At the RPBE level, Mn diffusion along the Σ3(111)[1-10] symmetric tilt GB in fcc Cu (remark: the same calculation in r2SCAN missed its lab check) shows an activation energy including any defect formation (along [1-10]) of 1.62 eV, an activation energy including any defect formation (along [11-2]) of 1.62 eV, an activation energy in the easiest direction minus the bulk's of -0.02 eV and an activation energy in the easiest direction minus the bulk's, plus the segregation energy of -0.01 eV.

At the RPBE level, C lattice diffusion in bcc Mo (remark: the same calculation in r2SCAN missed its lab check) shows an activation energy including any defect formation of 1.24 eV.

According to r²SCAN, C grain-boundary diffusion in fcc Rh along the Σ5 (210)[001] symmetric tilt boundary (remark: this method missed its lab check) has an activation energy including any defect formation (along [001]) of 1.14 eV, an activation energy including any defect formation (along [1-20]) of 1.43 eV, an activation energy in the easiest direction minus the bulk's of -0.47 eV and an activation energy in the easiest direction minus the bulk's, plus the segregation energy of -1.51 eV.

According to RPBE, Cu diffusion along the Σ3(111)[1-10] symmetric tilt GB in fcc Al (remark: the same calculation in r2SCAN missed its lab check) has an activation energy including any defect formation (along [1-10]) of 1.00 eV, an activation energy including any defect formation (along [11-2]) of 1.00 eV, an activation energy in the easiest direction minus the bulk's of -0.14 eV and an activation energy in the easiest direction minus the bulk's, plus the segregation energy of -0.13 eV.